Simulation summary

When Ni segregated at the Σ3 (111)[1-10] symmetric tilt grain boundary in fcc Cu (0.66 nm² per solute atom) is calculated with GGA-PBEsol (remark: only its sign in r2SCAN was checked against measurements), the Rice-Wang change in work of separation per solute atom, solute at its most stable site on either fracture surface (negative if embrittling) is 0.02 eV.
When N segregated at the Σ3 (112)[1-10] symmetric tilt grain boundary in fcc Ir (0.72 nm² per solute atom) is calculated with r²SCAN (remark: only its sign was checked against measurements), the Rice-Wang change in work of separation per solute atom, solute at its most stable site on either fracture surface (negative if embrittling) is -2.82 eV and the solute-induced change in work of separation, with the solute at its most stable site on either fracture surface is -0.62 J/m².
We ran RPBE on F at the Σ13 (510)[001] symmetric tilt grain boundary in bcc Mo (one solute atom per 0.76 nm²) (remark: only its sign in r2SCAN was checked against measurements) and found that its Rice-Wang change in work of separation per solute atom, solute at its most stable site on either fracture surface (negative if embrittling) is -2.94 eV.
When nitrogen at the Σ5 (210)[001] symmetric tilt grain boundary in fcc rhodium (0.81 nm² per solute atom) is calculated with GGA-PBEsol (remark: only its sign in r2SCAN was checked against measurements), the Rice-Wang change in work of separation per solute atom, solute at its most stable site on either fracture surface (negative if embrittling) is -1.22 eV.